| Formula | Space group | Functional | Result |
|---|---|---|---|
| Na2Ni(SO4)2·4H2O | P21/c | HSE06 hybrid DFT | computed least direct gap 6.09 eV |
| Mg2Au3 intermetallic | I4/mmm, no. 139 | r2SCAN meta-GGA | interband ε2 (3 eV) 6.0; interband ε2 (5 eV) 4.4 |
| BaSn2 intermetallic | P-3m1, no. 164 | r2SCAN meta-GGA | mean Bader basin volume (Ba) 30.5 Å³; mean Bader basin volume (Sn) 38.7 Å³ |
| hafnium vanadium carbide Hf2V2C3 | C2/m, no. 12 | r2SCAN meta-GGA | colour CIELAB (L*) 74; colour CIELAB (a*) 3; colour CIELAB (b*) 7; colour CIELAB (C*) 7 |
| lanthanum yttrium telluride La5YTe6 | C2/m, no. 12 | r2SCAN+rVV10 | resistivity times mean free path along worst axis 16.6 ×10⁻¹⁶ Ω m² |
| barium iron iodide BaFe2I8 | C2/m, no. 12 | r2SCAN+U+rVV10 | energy above hull 110 meV/atom; density 4.37 g/cm³; formation energy with spin-orbit coupling -0.686 eV/atom |
| In2Sn intermetallic | C2/m, no. 12 | r2SCAN meta-GGA | electrons per atom (filled shells, In 5s) 1.3; band centre from the Fermi level (filled shells, In 5s) -4.81 eV; electrons per atom (filled shells, In 5p) 1.7; band centre from the Fermi level (filled shells, In 5p) -3.44 eV; electrons per atom (filled shells, Sn 5s) 1.5; band centre from the Fermi level (filled shells, Sn 5s) -6.77 eV |
| CrVO4 (chromium(III) vanadate) | C2/m, no. 12 | HSE06 hybrid DFT | computed least direct gap 2.61 eV |
| NiAm6Si2S14 | P3, no. 143 | HSE06 hybrid DFT | computed band gap 1.2 eV |
| RhIr(BO3)2 | R-3, no. 148 | r2SCAN shifted to the HSE06 gap | refractive index at long wavelengths 2.41; electronic permittivity 5.79; refractive index at 589 nm 2.58; birefringence at long wavelengths 0.086; birefringence at 589 nm 0.093; Abbe number 8.4 |
| ErNiGe | Pnma | r2SCAN meta-GGA | reflectance (450 nm) 40 %; reflectance (550 nm) 44 %; reflectance (633 nm) 48 %; reflectance (650 nm) 49 % |
| AgCu3O4 | P42/m | r2SCAN meta-GGA | elastic constant (C11) 155 GPa; elastic constant (C12) 141 GPa; elastic constant (C13) 90.5 GPa; elastic constant (C33) 326 GPa; elastic constant (C44) 12.9 GPa; elastic constant (C66) 9.8 GPa |